Computed values

According to r2SCAN, an In atom (bonded to 5 O; 3.93 Å from the defect) at interstitial H (charge -1; as H on metal; nearest metals Zn at 1.7 Å, Zn at 1.8 Å, In at 2.9 Å, Zn at 3.0 Å and Zn at 3.2 Å) in amorphous indium-zinc oxide (1:2 In:Zn) (remark: not checked against measurements; a learned potential made the glass; usually not the lowest form at this charge; without the cell's charged background, about 0.2 eV higher per unit of positive charge; with the core hole its sign may differ) has an initial-state ΔBE(In 1s) vs. the In mean in the defect-free film of 0.01 eV and an initial-state In 1s core-level shift (CLS) from the same atom's binding energy in the pristine structure of -0.23 eV.
According to r2SCAN, an In atom (neighbours O at 2.04, 2.09, 2.15 and 2.16 Å; H at 1.86 Å; nearest metal Ga at 3.15 Å; 1.86 Å from the defect) at interstitial H (charge -1; as H on metal; nearest metals In at 1.9 Å, In at 2.0 Å, In at 2.7 Å, In at 2.9 Å and In at 3.5 Å) in amorphous In-Ga-Zn oxide (In:Ga:Zn = 4:1:1) (remark: not checked against measurements; a learned potential made the glass; usually not the lowest form at this charge; without the cell's charged background, about 0.2 eV higher per unit of positive charge; with the core hole its sign may differ) has an initial-state ΔBE(In 1s) vs. the In mean in the defect-free film of 0.03 eV and an initial-state In 1s core-level shift (CLS) from the same atom's binding energy in the pristine structure of -0.16 eV.
According to r2SCAN, an In atom (bonded to 6 O; 3.95 Å from the defect) at an O vacancy holding one H (charge +1; as H on metal; the missing O was bonded to 3 In; nearest metals In at 2.0 Å, In at 2.3 Å, In at 2.4 Å, In at 3.1 Å and In at 3.2 Å) in amorphous indium-zinc oxide (2:1 In:Zn) (remark: not checked against measurements; a learned potential made the glass; the structure isn't a minimum in HSE06; without the cell's charged background, about 0.2 eV higher per unit of positive charge; with the core hole its sign may differ) has an initial-state ΔBE(In 1s) vs. the In mean in the defect-free film of -0.47 eV and an initial-state In 1s core-level shift (CLS) from the same atom's binding energy in the pristine structure of -0.05 eV.
At the r2SCAN level, an In atom (bonded to 6 O; 3.95 Å from the defect) at an O vacancy (charge +2; the missing O was bonded to 1 In and 2 Ga; nearest metals Ga at 2.1 Å, In at 2.1 Å, Ga at 2.6 Å, Ga at 3.0 Å and In at 3.5 Å) in amorphous 1:4:1 indium-gallium-zinc oxide (remark: not checked against measurements; a learned potential made the glass; without the cell's charged background, about 0.2 eV higher per unit of positive charge; with the core hole its sign may differ) shows an initial-state ΔBE(In 1s) vs. the In mean in the defect-free film of -0.03 eV and an initial-state In 1s core-level shift (CLS) from the same atom's binding energy in the pristine structure of 0.07 eV.
At the r2SCAN level, an In atom (bonded to 6 O; 3.55 Å from the defect) at interstitial H (charge -1; as H on metal; nearest metals Ga at 1.6 Å, In at 2.9 Å, In at 3.1 Å, Zn at 3.2 Å and In at 3.3 Å) in amorphous In-Ga-Zn oxide (In:Ga:Zn = 10:1:1) (remark: not checked against measurements; a learned potential made the glass; the structure isn't a minimum in HSE06; usually not the lowest form at this charge; without the cell's charged background, about 0.2 eV higher per unit of positive charge; with the core hole its sign may differ) shows an initial-state ΔBE(In 1s) vs. the In mean in the defect-free film of 0.12 eV and an initial-state In 1s core-level shift (CLS) from the same atom's binding energy in the pristine structure of -0.07 eV.
At the r2SCAN level, an In atom (bonded to 5 O; 3.67 Å from the defect) at an O vacancy holding one H (charge -1; as H on metal; the missing O was bonded to 3 In and 1 Zn; nearest metals Zn at 1.8 Å, In at 1.9 Å, Zn at 2.0 Å, In at 2.8 Å and In at 3.7 Å) in amorphous In-Zn oxide (In:Zn = 1:3) (remark: not checked against measurements; a learned potential made the glass; it may ionize in a larger cell; metals trap two of the electrons, and in HSE06 such forms are almost never as stable as charge +1; includes a lasting rearrangement of the glass; without the cell's charged background, about 0.2 eV higher per unit of positive charge; with the core hole its sign may differ) shows an initial-state ΔBE(In 1s) vs. the In mean in the defect-free film of -0.07 eV and an initial-state In 1s core-level shift (CLS) from the same atom's binding energy in the pristine structure of 0.07 eV.
According to r2SCAN, an In atom (bonded to 5 O; to 6 O without the defect; 2.43 Å from the defect) at an O vacancy holding one H (charge +1; as H on metal; the missing O was bonded to 1 In, 1 Ga and 2 Zn; nearest metals Zn at 1.9 Å, Zn at 2.0 Å, Ga at 2.1 Å, In at 2.4 Å and In at 3.3 Å) in amorphous 2:3:1 indium-gallium-zinc oxide (remark: not checked against measurements; a learned potential made the glass; without the cell's charged background, about 0.2 eV higher per unit of positive charge; with the core hole its sign may differ) has an initial-state ΔBE(In 1s) vs. the In mean in the defect-free film of 0.42 eV and an initial-state In 1s core-level shift (CLS) from the same atom's binding energy in the pristine structure of -0.05 eV.
At the r2SCAN level, an In atom (bonded to 5 O; to 6 O without the defect; 3.35 Å from the defect) at interstitial H (charge +1; as a hydroxyl; nearest metals In at 2.6 Å, In at 2.6 Å, In at 2.8 Å, Ga at 2.8 Å and Ga at 3.0 Å) in amorphous In-Ga oxide (In:Ga = 2:1) (remark: not checked against measurements; a learned potential made the glass; without the cell's charged background, about 0.2 eV higher per unit of positive charge; with the core hole its sign may differ) shows an initial-state ΔBE(In 1s) vs. the In mean in the defect-free film of 0.13 eV and an initial-state In 1s core-level shift (CLS) from the same atom's binding energy in the pristine structure of 0.35 eV.